First-principles data

1. Na2NiO3 (001) surface (C2/m, monoclinic): RPBE (remark: relaxed again to a volume 10% larger than its try's) DFT (RPBE) adsorption energy for Cl* -1.72 eV
2. Cu2TiGa (110) surface (Fm-3m, cubic), slab: large: RPBE DFT (RPBE) adsorption energy for Cl* -1.83 eV, RPBE adsorption energy of OH -1.21 eV, DFT-RPBE adsorption energy of atomic chlorine minus that of OH -0.622 eV
3. Al5Si (131) surface (Cmmm, orthorhombic): RPBE DFT (RPBE) adsorption energy for Cl* -1.083 eV
4. Mg4NiPb (Immm), (011) surface: RPBE DFT (RPBE) adsorption energy for Cl* -2.00 eV, RPBE adsorption energy of OH -1.52 eV, DFT-RPBE adsorption energy of atomic chlorine minus that of OH -0.483 eV
5. Mg5AgGa2 (Pbam): RPBE DFT (RPBE) adsorption energy for Cl* -1.754 eV
6. SrCoO3 (100) surface (C2/m, monoclinic): RPBE DFT (RPBE) adsorption energy for Cl* 0.11 eV
7. FeNiSi (Pnma), (101) surface, slab: large: RPBE DFT (RPBE) adsorption energy for Cl* -1.03 eV, RPBE adsorption energy of OH -0.09 eV, DFT-RPBE adsorption energy of atomic chlorine minus that of OH -0.938 eV
8. CaNiGe (100) surface (P4/nmm, tetragonal), slab: large: RPBE DFT (RPBE) adsorption energy for Cl* -2.21 eV, RPBE adsorption energy of OH -1.62 eV, DFT-RPBE adsorption energy of atomic chlorine minus that of OH -0.589 eV
9. Y2Al3Si (111) surface (Pmm2, orthorhombic): RPBE DFT (RPBE) adsorption energy for Cl* -1.793 eV
10. SrAu2Al3 (11-3) surface (C2/m, monoclinic): RPBE DFT (RPBE) adsorption energy for Cl* -1.77 eV, RPBE adsorption energy of OH -1.32 eV, DFT-RPBE adsorption energy of atomic chlorine minus that of OH -0.451 eV
11. YMg3Ru (Pnma), (101) surface, slab: large: RPBE DFT (RPBE) adsorption energy for Cl* -2.33 eV, RPBE adsorption energy of OH -1.81 eV, DFT-RPBE adsorption energy of atomic chlorine minus that of OH -0.53 eV